DFT results

ordered Ba0.5Ca0.5PdAl2 in Amm2, orthorhombic / r2SCAN meta-GGA / interband ε2 at 3 eV 9.6 / interband ε2 at 5 eV 4.6
intermetallic ZrNb4Mo5 in P4/mmm, tetragonal / r2SCAN meta-GGA / interband ε2 at 3 eV 21 / interband ε2 at 5 eV 19
intermetallic SrPtZn in Pnma, orthorhombic / r2SCAN meta-GGA / interband ε2 at 0.5 eV 24 / interband ε2 at 0.75 eV 35 / interband ε2 at 1 eV 26 / interband ε2 at 1.25 eV 20 / interband ε2 at 1.5 eV 17 / interband ε2 at 2 eV 19
intermetallic Fe4RhPd4 in I4/mmm, tetragonal / r2SCAN meta-GGA / interband ε2 at 0.5 eV 53 / interband ε2 at 0.75 eV 36 / interband ε2 at 1 eV 29 / interband ε2 at 1.25 eV 34 / interband ε2 at 1.5 eV 31 / interband ε2 at 2 eV 32